an O vacancy near the interface of amorphous SiO2 on β-Ga2O3(-201), 3.0 Å into the amorphous SiO2 from interface 1, at a site bonded to 2 Si
functional: TASK
remark: one site in one model; shallow levels aren't counted
stable charge with the Fermi level at the VBM of β-Ga$_{2}$O$_{3}$: 2 e
lowest-formation-energy charge state, E$_{F}$ at CBM of β-Ga$_{2}$O$_{3}$: 0.00 e

oxygen vacancy with an added sulfur atom near the interface of amorphous Al$_{2}$O$_{3}$ deposited on β-Ga$_{2}$O$_{3}$($\bar{2}$01), at a depth of 1.1 Å inside the β-Ga$_{2}$O$_{3}$, measured from interface 1
functional: DFT-r2SCAN
remark: one site in one model; shallow levels aren't counted
stable charge with the Fermi level at the VBM of β-Ga$_{2}$O$_{3}$: 2 e
lowest-formation-energy charge state, E$_{F}$ at CBM of β-Ga$_{2}$O$_{3}$: 0.00 e